DFT results

V₃HgN₂ (P6₃/mmc) by HSE06 hybrid DFT -> calculated band gap E_g 0.0 eV
C20H20F6O4PS12 (P-1), at 6 GPa by vdW-DF2 -> calculated band gap E_g 0.0 eV